With HSE06, we obtain for ScGa (space group Cmcm) a softest optical mode frequency at q = 0 (negative if unstable) of 101.9 cm⁻¹.
With PBEsol, we obtain for Ca$_3$Se$_2$Te (space group P-3m1) (at 2 GPa) a softest optical mode frequency at q = 0 (negative if unstable) of 88.54 cm⁻¹, an isotropic average of the lattice thermal conductivity tensor at 300 K of 8.287 W/(m·K), a lattice contribution to the thermal conductivity normal to the c axis at 300 K of 8.060 W/(m·K), a lattice thermal conductivity κ$_L$ along c at 300 K of 8.741 W/(m·K) and a directionally averaged lattice thermal conductivity at 300 K without isotope scattering of 8.691 W/(m·K).
Calculations on Ba2CuNiO4 (space group C2/m) with PBEsol yield a softest optical mode frequency at q = 0 (negative if unstable) of 44.83 cm⁻¹.
With PBEsol, we obtain for RbAcTe$_2$ (space group P6$_3$/mmc) a softest optical mode frequency at q = 0 (negative if unstable) of 23.01 cm⁻¹, a one-third of the trace of the high-frequency dielectric tensor of 5.859, an orientationally averaged refractive index in the long-wavelength limit of 2.421 and a birefringence (n$_e$ − n$_o$) of -0.297.
Calculations on SrCuAgGeS3Se (space group P1) (at 2 GPa) with PET-OMAD-S (machine-learned potential) yield a softest optical mode frequency at q = 0 (negative if unstable) of 44.02 cm⁻¹.
Calculations on Pb$_3$HgSe$_3$Te (space group R3m) with GFN1-xTB (tight binding) yield a softest optical mode frequency at q = 0 (negative if unstable) of 51.47 cm⁻¹.
Calculations on Sc$_3$C$_2$ (space group P-3m1) with optB88-vdW yield a softest optical mode frequency at q = 0 (negative if unstable) of 140.8 cm⁻¹.
With PBEsol, we obtain for VWNbC$_3$ (space group Imm2) a softest optical mode frequency at q = 0 (negative if unstable) of 103.2 cm⁻¹.